DFT results

When Pt2Mo2Se5Te3 (P3m1, #156) is calculated with r2SCAN+rVV10, the DOS near E_F (about ±0.4 eV) is 0.390 states/eV per atom.

We ran MS2 on β-CdAu and found that its DOS near E_F (about ±0.4 eV) is 0.246 states/eV per atom.

We ran AM05 on NaO (disodium peroxide) (Pm-3m, #221) and found that its DOS near E_F (about ±0.4 eV) is 1.141 states/eV per atom and its relative energy E_rel (reference: P-62m structure) is 461.2 meV per atom.

When the cobalt platinum silicide Co3Pt2Si10 (I4/mmm, #139) ((100) biaxial strain, ε_∥ = -1.5%, ε_⊥ = 0) is calculated with r²SCAN, the DOS near E_F (about ±0.4 eV) is 0.204 states/eV per atom, the E_strained − E_unstrained is 8.715 meV per atom and the avg. in-plane stress (+ = tension) is -6.901 GPa.